r2SCAN gives HoB2C2 [P4/mbm] a formation energy of -0.55 eV per atom. r2SCAN predicts that LaCu4 [I-4m2] has a formation energy of -0.14 eV per atom. r2SCAN predicts that PdNi3Zr3As4 [Pm] has a formation energy of -0.87 eV per atom. r2SCAN+rVV10 predicts that La7HgBr12 [R-3] has a formation energy of -1.89 eV per atom. r2SCAN predicts that In4AuPtY2 [Amm2] has a formation energy of -0.77 eV per atom. r2SCAN predicts that FeMn3Te6 [R3] has a formation energy of -0.32 eV per atom. r2SCAN predicts that Zn4Rh5V [P4/mmm] has a formation energy of -0.47 eV per atom. r2SCAN+rVV10 gives InTl2KCl6 [R-3] a formation energy of -1.55 eV per atom.